First-principles data

Compound & Case & Method & Remark & Core-level Ir 4f7/2 binding energy (from the Fermi level, calibrated to one measured line) [eV] & Core-level Ir 4f7/2 binding-energy shift (relative to the substrate's own line) [eV] \\
\hline
0.25 ML O(fcc)/Ir(111)-(2×2) & surface Ir atom (bonded to 9 Ir, and to Cl of the adsorbate; 1.2 Å below the adsorbate-free surface's top heavy atom; one of 3 alike) beside reacted Cl2 (split into 2 × Cl (on Ir)), surface coverage 0.98 nm⁻² & PBEsol ΔSCF on r2SCAN+rVV10 geometries & other products may be lower & 60.64 & -0.16 \\